amorphous InGaZnO₄ with an O vacancy, quenched at a rate of 270 K/ps, average over 3 sites, each O site surrounded by 2 In + 2 Zn / HSE06 hybrid DFT (remark: a learned potential made the glass; not checked against measurements) / lowest single-hop barrier, charge +2, vacancy moving 0.48 eV